Calculated properties

- UDyBa2O6 (I4/m, no. 87): r2SCAN+U magnitude of the U spin magnetic moment with spin-orbit coupling, excluding 4f moments 0.89 μ_B
- AmAl4Pr3O12 (C2, no. 5): DFT (r2SCAN) magnitude of the Am spin magnetic moment with spin-orbit coupling, excluding 4f moments 5.32 μ_B, net spin magnetic moment with spin-orbit coupling, excluding 4f moments 5.83 μB per formula unit
- PmNpO4 (P4/mbm): DFT (r2SCAN) magnitude of the Np spin magnetic moment with spin-orbit coupling, excluding 4f moments 1.74 μ_B, net spin magnetic moment with spin-orbit coupling, excluding 4f moments 1.91 μB per formula unit
- UHoBa2O6 (I4/m, no. 87): r2SCAN+U magnitude of the U spin magnetic moment with spin-orbit coupling, excluding 4f moments 0.89 μ_B